{"formula": "Au4Cu3(100) surface", "sg": "I4/mmm, #139", "case": "4.4 Å thin film", "xc": "PET-OMat-S (machine-learned potential)", "surface energy σ [J/m2]": 1.2}
{"formula": "NdNi2Sb2(100) surface", "sg": "P4/nmm, #129", "case": "4.4 Å thin film", "xc": "PET-OMat-S (machine-learned potential)", "surface energy σ [J/m2]": 0.6}
{"formula": "Ti5Pd(110) surface", "sg": "P4/mmm, #123", "case": "4.1 Å thin film", "xc": "DFT-r2SCAN", "surface energy σ [J/m2]": 1.8}
{"formula": "Mg5Ag4Zn(101) surface", "sg": "P4/mmm, #123", "case": "9.8 Å thin film", "xc": "DFT-r2SCAN", "surface energy σ [J/m2]": 1.1}
{"formula": "BaRh2Zn", "sg": "R3m", "case": "(11-20) surface, 4.4 Å film", "xc": "r2SCAN+SOC", "surface energy σ [J/m2]": 1.2}
{"formula": "Ga5PAs3Sb(010) surface", "sg": "Imm2, #44", "case": "8.1 Å thin film", "xc": "DFT (LDA)", "surface energy σ [J/m2]": 0.8}
{"formula": "ScCrAs2(11-20) surface", "sg": "R-3m, #166", "case": "7.5 Å thin film", "xc": "mBEEF", "remark": "doubtful: it includes the strain energy of another functional's geometry", "surface energy σ [J/m2]": 1.3}
{"formula": "wolframite-type MgMoO4", "sg": "P2/c", "case": "(001) surface, 7.3 Å film", "xc": "DFT-PBEsol", "surface energy σ [J/m2]": 1.1}
{"formula": "LaZrCu(001) surface", "sg": "Cmcm, #63", "case": "4.9 Å thin film", "xc": "DFT-HSE06", "remark": "doubtful: it includes the strain energy of another functional's geometry", "surface energy σ [J/m2]": 1.1}
{"formula": "GdPd2In", "sg": "Fm-3m", "case": "(110) surface, 4.8 Å film", "xc": "HISS", "remark": "doubtful: it includes the strain energy of another functional's geometry", "surface energy σ [J/m2]": 0.9}
{"formula": "ZrAg5(100) surface", "sg": "C2/m, #12", "case": "13.1 Å thin film", "xc": "DFT-r2SCAN", "surface energy σ [J/m2]": 1.2}
{"formula": "Cd4HgS4Te", "sg": "Cm", "case": "(010) surface, 4.2 Å film", "xc": "DFT (LDA)", "remark": "doubtful: it includes the strain energy of another functional's geometry", "surface energy σ [J/m2]": 0.4}
{"formula": "BaPdSn(001) surface", "sg": "P213, #198", "case": "14.2 Å thin film", "xc": "BEEF-vdW", "remark": "doubtful: it includes the strain energy of another functional's geometry", "surface energy σ [J/m2]": 0.7}
{"formula": "CaO2", "sg": "Immm", "case": "(001) surface, 13.7 Å film", "xc": "DFT-r2SCAN", "surface energy σ [J/m2]": 0.8}
{"formula": "Pb2CGe(11-20) surface", "sg": "R3m, #160", "case": "4.0 Å thin film", "xc": "DFT-PBEsol", "surface energy σ [J/m2]": 0.5}
{"formula": "NiWP2", "sg": "P63/mmc", "case": "(10-10) surface, 8.6 Å film", "xc": "HSEsol", "remark": "doubtful: it includes the strain energy of another functional's geometry", "surface energy σ [J/m2]": 2.2}
{"formula": "Pt8In(100) surface", "sg": "I4/mmm, #139", "case": "8.4 Å thin film", "xc": "DFT-r2SCAN", "surface energy σ [J/m2]": 2.1}
{"formula": "K2Li2SnTe4(110) surface", "sg": "Fmm2, #42", "case": "4.3 Å thin film", "xc": "DFT (LDA)", "remark": "doubtful: it includes the strain energy of another functional's geometry", "surface energy σ [J/m2]": 0.3}
{"formula": "LaZr2Ga2(100) surface", "sg": "I4/mmm, #139", "case": "4.3 Å thin film", "xc": "MACE-MPA-0 (machine-learned potential)", "surface energy σ [J/m2]": 1.2}
{"formula": "La2CuSi2(010) surface", "sg": "C2/m, #12", "case": "6.3 Å thin film", "xc": "PET-OMAD-S (machine-learned potential)", "surface energy σ [J/m2]": 1.2}
{"formula": "MgNb2Rh3(101) surface", "sg": "P4/mmm, #123", "case": "11.2 Å thin film", "xc": "DFT-HSE06", "remark": "doubtful: it includes the strain energy of another functional's geometry", "surface energy σ [J/m2]": 2.0}
{"formula": "Rh2In2Sn(100) surface", "sg": "P4/mbm, #127", "case": "7.1 Å thin film", "xc": "DFT-PBEsol", "surface energy σ [J/m2]": 1.4}
{"formula": "Hf2CSe(11-20) surface", "sg": "R3m, #160", "case": "10.1 Å thin film", "xc": "vdW-DF3-opt2", "remark": "doubtful: it includes the strain energy of another functional's geometry", "surface energy σ [J/m2]": 2.4}
{"formula": "Cd4SSe2Te(100) surface", "sg": "I-42m, #121", "case": "6.1 Å thin film", "xc": "DFT-r2SCAN", "surface energy σ [J/m2]": 0.4}
{"formula": "CuInSn(110) surface", "sg": "F-43m, #216", "case": "8.9 Å thin film", "xc": "DFT-PBEsol", "surface energy σ [J/m2]": 0.7}
{"formula": "Ti2AlC", "sg": "R3m", "case": "(11-20) surface, 9.1 Å film", "xc": "PET-OMat-S (machine-learned potential)", "surface energy σ [J/m2]": 2.2}
{"formula": "Rh4NiZn(010) surface", "sg": "C2/m, #12", "case": "3.9 Å thin film", "xc": "DFT (LDA)", "remark": "doubtful: it includes the strain energy of another functional's geometry", "surface energy σ [J/m2]": 3.2}
{"formula": "AgCu9(101) surface", "sg": "P4/mmm, #123", "case": "10.2 Å thin film", "xc": "HSEsol", "remark": "doubtful: it includes the strain energy of another functional's geometry", "surface energy σ [J/m2]": 1.6}
{"formula": "Ta2Rh3", "sg": "Fdd2", "case": "(010) surface, 9.8 Å film", "xc": "DFT-r2SCAN", "surface energy σ [J/m2]": 2.9}
{"formula": "HfPd5Cu2(100) surface", "sg": "I4/mmm, #139", "case": "4.0 Å thin film", "xc": "DFT-HSE06", "remark": "doubtful: it includes the strain energy of another functional's geometry", "surface energy σ [J/m2]": 1.6}
{"formula": "SrScCuTe3", "sg": "P21/m", "case": "(010) surface, 10.5 Å film", "xc": "DFT-r2SCAN", "surface energy σ [J/m2]": 0.6}
{"formula": "Hf5MoRu4(101) surface", "sg": "P4/mmm, #123", "case": "6.3 Å thin film", "xc": "DFT-PBEsol", "surface energy σ [J/m2]": 3.0}